Fe2Al [C2/m], (22-1) surface | r²SCAN | surface energy γ 2.13 J/m²